Calculated properties

ZrSi (Cmcm), off-stoichiometric, +0.2 at.% Zr by r2SCAN + transition-state theory with r2SCAN vibrations (remark: this method missed its lab check on diffusion in compounds; a lower path may exist) -> diffusion activation energy Q of Si in the c direction at 300 °C (net atomic transport, not tracer) 1.15 eV, base-10 logarithm of the net-transport diffusion coefficient of silicon along [001], as distinct from its tracer value, in cm²/s at 100 °C -18.9, base-10 logarithm of the net-transport diffusion coefficient of silicon along [001], as distinct from its tracer value, in cm²/s at 300 °C -13.5, base-10 logarithm of the net-transport diffusion coefficient of silicon along [001], as distinct from its tracer value, in cm²/s at 400 °C -12.0, c-axis diffusion prefactor D0 for net mass transport of Si (non-tracer) 0.0004 cm²/s, activation volume for net-transport (non-tracer) diffusion of Si along the c axis 0.43 atomic volumes
Mo5Si3 (I4/mcm), off-stoichiometric, +0.2 at.% Si by PBEsol + transition-state theory with r2SCAN vibrations (remark: the same calculation in r2SCAN missed its lab check on diffusion in compounds; a lower path may exist) -> diffusion activation energy Q of Si in the c direction at 300 °C (net atomic transport, not tracer) 3.46 eV, base-10 logarithm of the net-transport diffusion coefficient of silicon along [001], as distinct from its tracer value, in cm²/s at 100 °C -45.7, base-10 logarithm of the net-transport diffusion coefficient of silicon along [001], as distinct from its tracer value, in cm²/s at 300 °C -29.4, base-10 logarithm of the net-transport diffusion coefficient of silicon along [001], as distinct from its tracer value, in cm²/s at 400 °C -24.9